Calculated properties

Crystal & Space group & Functional & Result \\
\hline
Ba₃SrNb₂O₉ (barium strontium niobium oxide) & No. 194 & the Bethe-Salpeter equation (on r2SCAN's bands) & total oscillator strength of the first bright exciton 0.13 per nm³; height of the lowest singlet exciton above the lowest triplet 95.5 meV; best-polarised oscillator strength of the first bright exciton 0.2 per nm³; binding energy of the lowest singlet exciton by the Bethe-Salpeter equation 1.170 eV; height of the first bright exciton above the lowest singlet 263 meV; separation of the lowest singlet from the first that isn't dark 263 meV \\
CaI₂·2H₂O & No. 12 & the Bethe-Salpeter equation (on r2SCAN's bands) & total oscillator strength of the first bright exciton 1.21 per nm³; height of the lowest singlet exciton above the lowest triplet 191.1 meV; best-polarised oscillator strength of the first bright exciton 3.6 per nm³; binding energy of the lowest singlet exciton by the Bethe-Salpeter equation 1.090 eV; height of the first bright exciton above the lowest singlet 0.000 meV \\
K₂(NH₃)H₂ & No. 8 & the Bethe-Salpeter equation (on r2SCAN's bands) & total oscillator strength of the first bright exciton 1.99 per nm³; height of the lowest singlet exciton above the lowest triplet 647.9 meV; best-polarised oscillator strength of the first bright exciton 6.0 per nm³; binding energy of the lowest singlet exciton by the Bethe-Salpeter equation 1.409 eV; height of the first bright exciton above the lowest singlet 0.000 meV; separation of the lowest singlet from the first that isn't dark 0.000 meV \\
CsLiZnS2 & I-4m2 & the Bethe-Salpeter equation (on r2SCAN's bands) & total oscillator strength of the first bright exciton 1.61 per nm³; height of the lowest singlet exciton above the lowest triplet 62.9 meV; best-polarised oscillator strength of the first bright exciton 2.4 per nm³; binding energy of the lowest singlet exciton by the Bethe-Salpeter equation 0.281 eV; height of the first bright exciton above the lowest singlet 0.000 meV; separation of the lowest singlet from the first that isn't dark 0.000 meV \\
AgNO₂ (silver nitrite) & No. 44 & the Bethe-Salpeter equation (on r2SCAN's bands) & total oscillator strength of the first bright exciton 1.45 per nm³; height of the lowest singlet exciton above the lowest triplet 696.6 meV; best-polarised oscillator strength of the first bright exciton 4.4 per nm³; binding energy of the lowest singlet exciton by the Bethe-Salpeter equation 1.489 eV; height of the first bright exciton above the lowest singlet 696 meV \\
(NO2)(ClF2) & P2/m & the Bethe-Salpeter equation (on r2SCAN's bands) & total oscillator strength of the first bright exciton 0.47 per nm³; splitting between the lowest singlet and triplet excitons 817.2 meV; best-polarised oscillator strength of the first bright exciton 1.4 per nm³; binding energy of the lowest singlet exciton by the Bethe-Salpeter equation 1.604 eV; height of the first bright exciton above the lowest singlet 18 meV \\
alpha-sodium hydroxide & - & the Bethe-Salpeter equation (on r2SCAN's bands) & total oscillator strength of the first bright exciton 1.97 per nm³; height of the lowest singlet exciton above the lowest triplet 243.3 meV; best-polarised oscillator strength of the first bright exciton 5.9 per nm³; binding energy of the lowest singlet exciton by the Bethe-Salpeter equation 1.297 eV; height of the first bright exciton above the lowest singlet 0.000 meV; separation of the lowest singlet from the first that isn't dark 0.000 meV \\
Si(OH)₂F₂ & No. 14 & the Bethe-Salpeter equation (on r2SCAN's bands) & total oscillator strength of the first bright exciton 1.40 per nm³; height of the lowest singlet exciton above the lowest triplet 341.2 meV; best-polarised oscillator strength of the first bright exciton 4.2 per nm³; binding energy of the lowest singlet exciton by the Bethe-Salpeter equation 1.058 eV; height of the first bright exciton above the lowest singlet 651 meV; separation of the lowest singlet from the first that isn't dark 651 meV \\